DFT results

Y$_{3}$Co$_{2}$Ge$_{7}$ in Cmmm
functional: r2SCAN meta-GGA
density of electronic states at ε$_{F}$: 0.49 per eV per atom

CaZn$_{3}$Ga$_{2}$ in C2/m
functional: r2SCAN meta-GGA
density of electronic states at ε$_{F}$: 0.28 per eV per atom

Y3ScC2 in C2/m
functional: r2SCAN+rVV10
density of electronic states at ε$_{F}$: 0.41 per eV per atom

ScZr$_{2}$NiIr$_{2}$Al$_{3}$ in Amm2
functional: r2SCAN meta-GGA
density of electronic states at ε$_{F}$: 0.58 per eV per atom

Nb$_{2}$RhAu in P4/mmm
functional: r2SCAN meta-GGA
density of electronic states at ε$_{F}$: 0.81 per eV per atom

Cu2MgSbS4 in I-42m
functional: r2SCAN meta-GGA
density of electronic states at ε$_{F}$: 0.43 per eV per atom

MgSn$_{2}$Sb$_{2}$ in Cmc2$_{1}$
functional: r2SCAN+rVV10
density of electronic states at ε$_{F}$: 0.21 per eV per atom

Nb$_{2}$Rh$_{4}$Zn$_{3}$ in C2/m
functional: r2SCAN meta-GGA
density of electronic states at ε$_{F}$: 0.38 per eV per atom